C6MnW5 (P-62m) by r2SCAN => volumetric mass density 14.38 g/cm^3, formation energy with respect to competing phases 116 meV atom⁻¹, cohesive energy E_c 7.44 eV/atom, D(E_F) 0.18 per eV per atom
NaNb4Ta12Te2W5 (P4/mmm) by r2SCAN => volumetric mass density 14.11 g/cm^3, formation energy with respect to competing phases 65 meV atom⁻¹, cohesive energy E_c 7.06 eV/atom, D(E_F) 0.84 per eV per atom
I4K3O3Rb3Sn2 (P-3m1) by r2SCAN+rVV10 => volumetric mass density 4.12 g/cm^3, formation energy with respect to competing phases 25 meV atom⁻¹, cohesive energy E_c 3.42 eV/atom
ordered ZnTe0.5Se0.5 (R3m) by r2SCAN => volumetric mass density 5.46 g/cm^3, formation energy with respect to competing phases 31 meV atom⁻¹, cohesive energy E_c 2.61 eV/atom